First-principles data

tetragonal Mo3B2 [P4/mbm]; r2SCAN; shear modulus 186 GPa; Young's modulus 467 GPa
barylite-1O (BaBe2Si2O7); HSE06; calculated least direct gap 7.98 eV